At the r2SCAN level, an Ag_Hg center (next to 4 Te) in ordered HgS0.25Te0.75 (P-4m2) (1/16 substitution) shows a ΔE_sub of 0.41 eV.

At the HSE06 level, the (11-20) surface of V2AlN (P63/mmc) (5.7 Å film) shows an E_vac − EF of 3.76 eV.

At the PBEsol level, a Nb_Sn center in fluorite-type PtSn2 (1/16 substitution) (remark: doubtful) shows a ΔE_sub of 0.39 eV.

According to LDA, the (100) surface of Sr2Ag2In (C2/c) (10.3 Å film) has an electronic DOS in a window of about ±0.2 eV centered on the Fermi energy of 0.635 states/eV per atom.

According to PBEsol, a neutral Si vacancy in Ca2IrSi (R3m) (28-atom cell, from the pure elements) has a ΔEf of 2.50 eV.

According to LDA, a Zn_Cu center in chalcopyrite AlCuTe2 (1/8 substitution) (remark: doubtful: it includes the strain energy of another functional's geometry) has a ΔE_sub of 0.99 eV.

At the LDA level, a neutral v_Ta center in Al3Ru6Ta2Ti (P-3m1) (simulation box of 36 atoms) shows an electronic DOS in a window of about ±0.4 eV centered on the Fermi energy of 0.665 states/eV per atom.

According to r2SCAN, a neutral Cr vacancy in TiCrAl6 (P4/mmm) (32-atom cell) has an average outward displacement of the defect's nearest neighbors of 0.026 Å and a max. displacement of host atoms of 0.050 Å.

According to r2SCAN, CoGaZr4 (P4/mcc) has an electronic DOS in a window of about ±0.4 eV centered on the Fermi energy of 1.189 states/eV per atom.

According to HSE06, AsCuLi2 (Cmcm) (remark: doubtful: it includes the strain energy of another functional's geometry) has a heat of formation of -0.59 eV per atom.

At the PBEsol level, Cd4Mg2SSe5 (P1) shows a me* of 0.13 m0.

At the r2SCAN level, the (010) surface of Zr2PtGe (P21/m) (7.8 Å film) shows an E_vac − EF of 3.80 eV.